DFT results

When single lead adatom on suspended monolayer ZrS2 (1T polytype) without defects is calculated with HSE06+rVV10 on r2SCAN+rVV10 geometries (remark: not checked against measurements; may not be converged; assumes that the spin changes freely), the barrier to cross the sheet from its landing position is 4.40 eV.
When single Na adatom on freestanding single-layer h-BN with an B-centred tetravacancy (central B and its three neighbours removed) is calculated with RPBE on r2SCAN+rVV10 geometries (remark: not checked against measurements), the barrier to cross the sheet from its landing position is 0.66 eV.
We ran RPBE on r2SCAN+rVV10 geometries on Mo on free-standing pristine 1L h-BN under +6% biaxial strain (tensile) (remark: not checked against measurements; assumes that the spin changes freely) and found that its barrier to cross the sheet from its landing position is 3.42 eV.
We ran r2SCAN+rVV10 on one Ni atom on free-standing monolayer 1H-MoSe2 with a vacancy of one Mo and three of its Se neighbours (cut from the upper face) (remark: not checked against measurements; the top is a crossing of two electronic states; assumes that the spin changes freely; leaving the opening costs more) and found that its E_b(top→bottom) through the sheet, referenced to the landing site is 0.05 eV and its activation energy for passing through the sheet from below, starting from the landing site is 0.10 eV.
We ran r2SCAN+rVV10 on an Rh adatom on a free-standing 1H-MoS2 monolayer with a single top-side S vacancy, biaxially stretched by 4% (remark: not checked against measurements) and found that its E_b(top→bottom) through the sheet, referenced to the landing site is 2.59 eV and its activation energy for passing through the sheet from below, starting from the landing site is 1.01 eV.
We ran rev-vdW-DF2 on r2SCAN+rVV10 geometries on one W atom on free-standing monolayer 1H-MoS2 with a vacancy of one Mo and three of its S neighbours (cut from the upper face) (remark: not checked against measurements; leaving the opening costs more) and found that its E_b(top→bottom) through the sheet, referenced to the landing site is 0.09 eV and its activation energy for passing through the sheet from below, starting from the landing site is 0.45 eV.
When single Sb adatom on freestanding single-layer h-BN with an B-centred tetravacancy (central B and its three neighbours removed) is calculated with HSE06+rVV10 on r2SCAN+rVV10 geometries (remark: not checked against measurements), the barrier to cross the sheet from its landing position is 2.59 eV.
We ran r2SCAN+rVV10 on one potassium atom on free-standing graphene with a six-atom hole (one ring) whose 6 rim atoms are replaced by oxygen (remark: not checked against measurements; the atom falls into the opening, which then holds it; leaving the opening costs more) and found that its barrier to cross the sheet from its landing position is 0.00 eV.
We ran r2SCAN+rVV10 on one Hf atom on free-standing monolayer 1T-PtSe2 with one Pt vacancy (remark: not checked against measurements; the atom pulls one of the sheet's from its place; the atom falls into the opening, which then holds it) and found that its E_b(top→bottom) through the sheet, referenced to the landing site is 0.00 eV.
When one Sc atom on free-standing monolayer 1H-WS2 with two S vacancies, one in each face and as close as they can be is calculated with HSE06+rVV10 on r2SCAN+rVV10 geometries (remark: not checked against measurements), the barrier to cross the sheet from its landing position is 4.90 eV.
When one Ni atom on free-standing monolayer 1H-MoTe2 with one Mo vacancy is calculated with rev-vdW-DF2 on r2SCAN+rVV10 geometries (remark: not checked against measurements; a trap on the path costs more to leave; assumes that the spin changes freely; this method shows no barrier at that structure), the barrier to cross the sheet from its landing position is -0.03 eV.
We ran r2SCAN+rVV10 on lone Ni atom on a substrate-free h-BN monolayer having a single vacancy at an N site (remark: not checked against measurements; leaving the opening costs more) and found that its E_b(top→bottom) through the sheet, referenced to the landing site is 2.66 eV and its activation energy for passing through the sheet from below, starting from the landing site is 2.66 eV.
When single Fe atom on free-standing pristine h-BN monolayer is calculated with HSE06+rVV10 on r2SCAN+rVV10 geometries (remark: not checked against measurements; assumes that the spin changes freely), the barrier to cross the sheet from its landing position is 6.05 eV.
We ran r2SCAN+rVV10 on one Pt atom on free-standing graphene with a four-atom hole (one C and its three neighbours) (remark: not checked against measurements; the atom falls into the opening, which then holds it; leaving the opening costs more) and found that its barrier to cross the sheet from its landing position is 0.00 eV.
We ran RPBE on rev-vdW-DF2 geometries on Mg adatom on a free-standing 1H-NbS2 monolayer containing a single top-layer S vacancy (remark: not checked against measurements) and found that its E_b(top→bottom) through the sheet, referenced to the landing site is 2.09 eV and its activation energy for passing through the sheet from below, starting from the landing site is 2.07 eV.
When one Rh atom on free-standing graphene with a single C vacancy whose 3 rim atoms are replaced by N is calculated with RPBE on r2SCAN+rVV10 geometries (remark: not checked against measurements; assumes that the spin changes freely; leaving the opening costs more), the barrier to cross the sheet from its landing position is 2.18 eV.